C substituting for O, with H added, near the a-HfO2/a-In2O3 interface (depth in a-In2O3 = 6.4 Å, relative to interface 1) was studied in HSE06 hybrid DFT (remark: one site in one model; shallow levels aren't counted; includes a wider rearrangement of the stack), where its stable charge across the gap of amorphous In2O3 equals 7 e.